DFT results

DFT (r2SCAN) predicts that cubic BN (F-43m) doped with Sn on 1.56% of the B sites (1.3×10²¹ cm⁻³) (periodic array of neutral dopants, at the undoped r2SCAN lattice, no spin-orbit coupling) (remark: not checked against measurements) has an EF − E_CBM of the pure host at equal electron concentration with a homogeneous compensating background charge of 0.481 eV.
LAK on r²SCAN geometries predicts that InGaZnO4 (R3m) with Ta on 4% of the Ga sites (4.9×10²⁰ cm⁻³) (crystal with Ga and Zn in separate layers, periodic array of neutral dopants, at the undoped r2SCAN lattice, no spin-orbit coupling) (remark: not checked against measurements) has an EF − E_CBM of 1.086 eV.
LAK on r²SCAN geometries gives 2H-CdS (P6₃mc) with In substituting for 1.39% of the Cd, 2.8×10²⁰ cm⁻³ (periodic array of neutral dopants, at the undoped r2SCAN+rVV10 lattice, no spin-orbit coupling) (remark: not checked against measurements) a Fermi energy referenced to the CBM (RBA, dopant-free host, same electron density) of 0.625 eV and a Fermi-level DOS of the undoped crystal in the rigid-band approximation (RBA) at the same electron density n of 8.5e+20 per eV per cm³.
TASK on r²SCAN geometries gives C2/m β-Ga2O3 with 5.56% I-for-O substitution (3.2×10²¹ dopants per cm³) (periodic array of neutral dopants, site beside 3 Ga (1 of them tetrahedral), at the undoped r2SCAN lattice, no spin-orbit coupling) (remark: not checked against measurements) an EF − E_CBM of the pure host at equal electron concentration with a homogeneous compensating background charge of 1.837 eV.
DFT (r2SCAN) gives Se-doped InSb (F-43m, 2.3×10²⁰ cm⁻³, 1.56% of Sb sites substituted) (periodic array of neutral dopants, at the undoped r2SCAN+rVV10 lattice, no spin-orbit coupling) (remark: not checked against measurements; the band is ill-defined at some k-points; the Fermi level is uncertain; the sampled k-points may miss some valleys) an EF − E_CBM of 0.895 eV.
TASK on r²SCAN geometries gives InGaZnO4:W (R3m) at a doping concentration of 7.7×10²⁰ cm⁻³ (6.25% of Ga replaced) (crystal with Ga and Zn in separate layers, periodic array of neutral dopants, at the undoped r2SCAN lattice, site symmetry 3m, no spin-orbit coupling) (remark: not checked against measurements; another form is close in energy, and other methods may prefer it) an EF − E_CBM of the pure host at equal electron concentration with a homogeneous compensating background charge of 0.925 eV.
HSE06 on r²SCAN geometries predicts that Te-doped BAs (F-43m, 5.7×10²⁰ cm⁻³, 1.56% of As sites substituted) (periodic array of neutral dopants, at the undoped r2SCAN lattice, no spin-orbit coupling) (remark: not checked against measurements) has an EF − E_CBM of the pure host at equal electron concentration with a homogeneous compensating background charge of 0.206 eV.
DFT (r2SCAN) predicts that the F-43m phase of BAs with C-for-B substitution at 3.12% of the B positions (doping level 1.1×10²¹ cm⁻³) (periodic array of neutral dopants, at the undoped r2SCAN lattice, no spin-orbit coupling) (remark: not checked against measurements) has an EF − E_CBM of the pure host at equal electron concentration with a homogeneous compensating background charge of 0.301 eV.
DFT (r2SCAN) gives ZnO (space group P63mc) doped with 2.6×10²¹ cm⁻³ Bi (6.25% of the Zn sublattice) (periodic array of neutral dopants, at the undoped r2SCAN lattice, no spin-orbit coupling) (remark: not checked against measurements; the Fermi level is uncertain) an EF − E_CBM of 1.014 eV.
TASK on r²SCAN geometries gives the F-43m phase of ZnTe with I-for-Te substitution at 6.25% of the Te positions (doping level 1.1×10²¹ cm⁻³) (periodic array of neutral dopants, at the undoped r2SCAN+rVV10 lattice, no spin-orbit coupling) (remark: not checked against measurements; the sampled k-points may miss some valleys) an EF − E_CBM of the pure host at equal electron concentration with a homogeneous compensating background charge of 0.592 eV.
HSE06 on r²SCAN geometries predicts that In_Mg-doped MgZnO2 (Pmc21) at 6.25% site fraction, 1.3×10²¹ In/cm³ (ordered alloy, periodic array of neutral dopants, at the undoped r2SCAN lattice, no spin-orbit coupling) (remark: not checked against measurements) has a Fermi energy referenced to the CBM (RBA, dopant-free host, same electron density) of 1.103 eV and a Fermi-level DOS of the undoped crystal in the rigid-band approximation (RBA) at the same electron density n of 2.2e+21 per eV per cm³.
LAK on r²SCAN geometries predicts that heavily doped InGaZnO4 (R3m) in which 1.4×10²¹ arsenic atoms per cm³ replace 11.1% of the zinc atoms (crystal with Ga and Zn in separate layers, periodic array of neutral dopants, at the undoped r2SCAN lattice, site symmetry 1, no spin-orbit coupling) (remark: not checked against measurements; another form is close in energy, and other methods may prefer it) has an EF − E_CBM of 1.075 eV.
HSE06 on r²SCAN geometries predicts that 2H-CdS (P6₃mc) with I substituting for 2.78% of the S, 5.5×10²⁰ cm⁻³ (periodic array of neutral dopants, at the undoped r2SCAN+rVV10 lattice, no spin-orbit coupling) (remark: not checked against measurements) has an EF − E_CBM of 0.966 eV.
LAK on r²SCAN geometries gives InGaZnO4:La (R3m) at a doping concentration of 7.7×10²⁰ cm⁻³ (6.25% of Zn replaced) (crystal with Ga and Zn in separate layers, periodic array of neutral dopants, at the undoped r2SCAN lattice, no spin-orbit coupling) (remark: not checked against measurements) a Fermi energy referenced to the CBM (RBA, dopant-free host, same electron density) of 0.971 eV and a Fermi-level DOS of the undoped crystal in the rigid-band approximation (RBA) at the same electron density n of 1.5e+21 per eV per cm³.
LAK on r²SCAN geometries predicts that ZnSe (F-43m) with Br on 1.56% of the Se sites (3.4×10²⁰ cm⁻³) (periodic array of neutral dopants, at the undoped r2SCAN lattice, no spin-orbit coupling) (remark: not checked against measurements) has an EF − E_CBM of 0.789 eV.
LAK on r²SCAN geometries gives cubic SrTiO3 (Pm-3m) with Nb on 12.5% of the Ti sites (2.1×10²¹ cm⁻³) (periodic array of neutral dopants, at the undoped r2SCAN lattice, no spin-orbit coupling) (remark: not checked against measurements; forms that distort the whole host were lower) a Fermi energy referenced to the CBM (RBA, dopant-free host, same electron density) of 0.214 eV and a Fermi-level DOS of the undoped crystal in the rigid-band approximation (RBA) at the same electron density n of 1.7e+22 per eV per cm³.
HSE06 on r²SCAN geometries gives Si-doped InSb (F-43m, 9.0×10²⁰ cm⁻³, 6.25% of In sites substituted) (periodic array of neutral dopants, at the undoped r2SCAN+rVV10 lattice, no spin-orbit coupling) (remark: not checked against measurements; the sampled k-points may miss some valleys) an EF − E_CBM of the pure host at equal electron concentration with a homogeneous compensating background charge of 1.131 eV.
DFT (r2SCAN) gives Zn2SnO4 (P4122) with Zr on 6.25% of the Zn sites (1.5×10²¹ cm⁻³) (periodic array of neutral dopants, site beside 6 O, at the undoped r2SCAN lattice, site symmetry 2, no spin-orbit coupling) (remark: not checked against measurements; another form is close in energy, and other methods may prefer it) a Fermi energy referenced to the CBM (RBA, dopant-free host, same electron density) of 1.912 eV and a Fermi-level DOS of the undoped crystal in the rigid-band approximation (RBA) at the same electron density n of 3.6e+21 per eV per cm³.
HSE06 on r²SCAN geometries gives SnO2 (P42/mnm) with I on 2.08% of the O sites (1.1×10²¹ cm⁻³) (periodic array of neutral dopants, at the undoped r2SCAN lattice, site symmetry m, no spin-orbit coupling) (remark: not checked against measurements; another form is close in energy, and other methods may prefer it) a Fermi energy referenced to the CBM (RBA, dopant-free host, same electron density) of 1.317 eV and a Fermi-level DOS of the undoped crystal in the rigid-band approximation (RBA) at the same electron density n of 1.7e+21 per eV per cm³.
TASK on r²SCAN geometries predicts that Sn-doped GaSb (F-43m, 5.5×10²⁰ cm⁻³, 3.12% of Ga sites substituted) (periodic array of neutral dopants, at the undoped r2SCAN+rVV10 lattice, no spin-orbit coupling) (remark: not checked against measurements; the sampled k-points may miss some valleys) has an EF − E_CBM of 0.497 eV.
LAK on r²SCAN geometries predicts that GaAlAs2:Se (P-4m2, [Se] = 6.8×10²⁰ cm⁻³, 3.12% of As sites) (ordered alloy, periodic array of neutral dopants, at the undoped r2SCAN lattice, no spin-orbit coupling) (remark: not checked against measurements; the sampled k-points may miss some valleys) has an EF − E_CBM of 0.406 eV.
TASK on r²SCAN geometries predicts that In2O3 (Ia-3) with Sb on 3.12% of the In sites (9.5×10²⁰ cm⁻³) (periodic array of neutral dopants, site beside 6 O, at the undoped r2SCAN lattice, site symmetry -3, no spin-orbit coupling) (remark: not checked against measurements; another form is close in energy, and other methods may prefer it) has an EF − E_CBM of the pure host at equal electron concentration with a homogeneous compensating background charge of 1.612 eV.
LAK on r²SCAN geometries predicts that the F-43m phase of BP with Si-for-B substitution at 3.12% of the B positions (doping level 1.3×10²¹ cm⁻³) (periodic array of neutral dopants, at the undoped r2SCAN lattice, no spin-orbit coupling) (remark: not checked against measurements) has a Fermi energy referenced to the CBM (RBA, dopant-free host, same electron density) of 0.296 eV and a Fermi-level DOS of the undoped crystal in the rigid-band approximation (RBA) at the same electron density n of 6.9e+21 per eV per cm³.
TASK on r²SCAN geometries gives Ce_Mg-doped MgZnO2 (Pmc21) at 6.25% site fraction, 1.3×10²¹ Ce/cm³ (ordered alloy, periodic array of neutral dopants, at the undoped r2SCAN lattice, no spin-orbit coupling) (remark: not checked against measurements) an EF − E_CBM of the pure host at equal electron concentration with a homogeneous compensating background charge of 1.032 eV.
DFT (r2SCAN) predicts that S-doped AlP (F-43m, 3.8×10²⁰ cm⁻³, 1.56% of P sites substituted) (periodic array of neutral dopants, at the undoped r2SCAN lattice, no spin-orbit coupling) (remark: not checked against measurements) has an EF − E_CBM of the pure host at equal electron concentration with a homogeneous compensating background charge of 0.234 eV.
LAK on r²SCAN geometries predicts that In2O3 in the Ia-3 structure with 1.04% substitution of O by H (4.8×10²⁰ cm⁻³) (periodic array of neutral dopants, at the undoped r2SCAN lattice, no spin-orbit coupling) (remark: not checked against measurements) has a Fermi energy referenced to the CBM (RBA, dopant-free host, same electron density) of 0.813 eV and a Fermi-level DOS of the undoped crystal in the rigid-band approximation (RBA) at the same electron density n of 1.1e+21 per eV per cm³.